DFT results

Formula & Case & Theory & Remark & Mean cation Bader charge in cation layer 1 (counted from the polarization's positive face) [e] & Mean cation Bader charge in cation layer 2 (counted from the polarization's positive face) [e] & Mean cation Bader charge in cation layer 3 (counted from the polarization's positive face) [e] & Mean cation Bader charge in cation layer 4 (counted from the polarization's positive face) [e] & Mean cation Bader charge in cation layer 5 (counted from the polarization's positive face) [e] \\
\hline
vacuum-separated HfO2 (111) slab containing 5 cation planes and constructed from the non-centrosymmetric orthorhombic structure (space group Pca2_1) & 45 Å² surface cell with 4 O chemisorbed on each side in a peroxide configuration, polar along [001] & r²SCAN+rVV10 & not checked against measurements; the relaxation didn't fully converge; without spin, though a triplet is lower in r2SCAN+rVV10 & 2.62 & 2.66 & 2.66 & 2.66 & 2.63 \\